Computed values

Formula	Space group	System	Method	Remark	Result
C1 N1 Ti2	P4/mmm, no. 123	-	MACE-MPA-0 (machine-learned potential)	-	average volume per atom 9.8 Å³/atom
Gd1 Na1 S1 Se1	R3m, no. 160	-	PBEsol	-	E_f -1.78 eV/atom
Bi2 Sb4 Te9	C2/m, no. 12	-	PBE+D3(BJ)	-	a-axis lattice constant 20.16 Å; cell parameter along the b axis 4.309 Å; lattice parameter c 14.11 Å; ρ_calc 7.061 g cm⁻³; avg. NN distance rNN 3.041 Å; ∠(a, c) of the conventional cell 128.0 °
Cs4 I12 Pb1 Sn3	Im-3m, no. 229	-	PBEsol	-	electron effective mass 0.08 m_e
Hf1 Mg2 O6 Si1	R3, no. 146	neutral Mg on the Si site, 40-atom supercell, elemental reference states	r²SCAN	doubtful: it includes the strain energy of another functional's geometry	ΔEf 5.71 eV
wurtzite SiGe	P6_3mc, no. 186	(11-20)-oriented surface, hydrogen-terminated film, 5.9 Å thick	PBE	-	VBM depth below vacuum 5.09 eV
Mg1 Sr1	Pm-3m, no. 221	(110)-oriented surface, slab thickness = 17.8 Å	revPBE	-	electron work function 2.74 eV
Cs2PdI6	I4/mmm	(100) surface, 18.5 Å film	PBEsol	-	electron affinity 5.35 eV